Simulation summary

At the r2SCAN+rVV10 level, t-phase Hf0.5Zr0.5O2 (P42/nmc) with 6.25% Y (cation-site basis) and 1.56% compensating O vacancies (O-site basis) (Hf15Zr15Y2O63 SQS supercell, one configuration, matched to the polar phase's (001) plane at -1% biaxial strain, own lowest-energy orientation) shows an effective coordination number of Y of 7.6, a d_mean(Y), bond length of 2.307 angstrom, an effective coordination number of Hf of 6.5, a d_mean(Hf), bond length of 2.130 angstrom, an effective coordination number of Zr of 6.8 and a d_mean(Zr), bond length of 2.154 angstrom.
At the r2SCAN+rVV10 level, ZrO2 (polar orthorhombic, No. 29) doped with Y and Nb on 12.5% and 12.5% of the cation sites respectively (zero pressure, one Zr24Y4Nb4O64 SQS) shows an effective coordination number of Y of 6.7, a d_mean(Y), bond length of 2.261 angstrom, an effective coordination number of Zr of 6.7, a d_mean(Zr), bond length of 2.146 angstrom, an effective coordination number of Nb of 6.2 and a d_mean(Nb), bond length of 2.033 angstrom.